First-principles data

PBEsol on r2SCAN+rVV10 geometries predicts that an unsupported (001) nanosheet comprising 6 cationic layers of orthorhombic Pca21-ZrO₂ (c polar, 53 Å² 1×2 cell, 2 × (OH⁻ on the P+ surface, H⁺ on the P− surface), 1 Mg replacing Zr in the outermost cation layer at P+, 1 oxygen vacancy per cell) (remark: the same calculation in r2SCAN+rVV10 missed its lab check; the doped film is only metastable; includes a lasting rearrangement of the host; the doped film is only metastable with the dopants in the middle; includes a rearrangement of a face with the dopants in the middle) has a segregation energy relative to the film midplane, with E_seg < 0 meaning segregation is favourable of -0.124 eV per Mg.